Q: What does r2SCAN+rVV10 give for the (010) surface of OsSbS (P21/c)?
A: The surface formation energy is 1.49 J m-2.

Task: estimate the r2SCAN meta-GGA result for the (010) surface of CuCdAlS3 (Cm).
Answer: surface formation energy 0.50 J m-2

Q: What does DD-r2SCANH with spin-orbit coupling give for thortveitite-type scandium digermanate?
A: The DD-r2SCANH minimum direct gap minus fundamental gap is 0.02 eV.

Q: What does the study of doping limits (r2SCAN, against HSE06's band edges) give for SrAg2GeSe4 (I-4)?
A: The n-type doping limit below the conduction band minimum is 0.96 eV.

Q: What does r2SCAN meta-GGA give for monoclinic Au3HfTe4 (C2/m, #12)?
A: The E_f is -0.29 eV atom⁻¹.

Task: estimate the r2SCAN meta-GGA result for tetragonal Nb8Os (I4/mmm, #139).
Answer: elongation of the equilibrium crystal habit 1, ECS flatness 1.03, weighted surface energy of the Wulff shape 2.505 J m-2, formation energy of a 5 nm nanoparticle 0.205 eV atom⁻¹ and sphericity Ψ of the equilibrium particle shape 0.96

Task: estimate the r2SCAN meta-GGA result for La3Sn2O (Pnma).
Answer: crystal density 6.01 g/cm³, energy above the lowest-energy combination of other phases 74 meV per atom, cohesive energy (E_coh) 5.15 eV atom⁻¹ and N(EF) 0.37 per eV per atom

Q: What does HSE06 hybrid DFT give for tetragonal Ag2BeSnTe4 (I-42m, #121)?
A: The calculated E_gap is 0.28 eV.

Task: estimate the r2SCAN+U result for Sr15BeCo8Nb8O48 (P1).
Answer: shear modulus of elasticity 109 GPa and Young modulus 272 GPa

Q: What does HSE06 hybrid DFT give for orthorhombic TcSb2 (Pnnm, #58)?
A: The calculated E_gap is 0.00 eV.

Task: estimate the r2SCAN meta-GGA result for rhombohedral Sc3Fe8Al (R3m, #160) (remark: the magnetic order is undecided).
Answer: largest atomic magnetic moment 2.59 μ_B, μ_0M_s 0.00 T, magnitude of the spin polarization at the Fermi level 0.00 % and energy by which FM order is favored over the best competing order -1 meV per magnetic atom

Q: What does r2SCAN meta-GGA give for a (021)-oriented surface of orthorhombic LaGaTe2 (Pmc21, #26)?
A: The surface formation energy is 0.46 J m-2.

Task: estimate the HSE06 hybrid DFT result for orthorhombic PZT 40/60 (Pb5Zr2Ti3O15) (Cmm2, #35).
Answer: total magnetic moment per atom 0.00 Bohr magnetons per atom

Task: estimate the HSE06 hybrid DFT result for sodalite-type Sr4Al6O12Te.
Answer: calculated E_gap 3.76 eV

Task: estimate the DFT (PBEsol) result for NbNiAs (Pnma).
Answer: E_f -0.61 eV atom⁻¹

Q: What does r2SCAN+U give for monoclinic Ni7FeTa16O48 (C2/m, #12)?
A: The incompressibility is 210 GPa.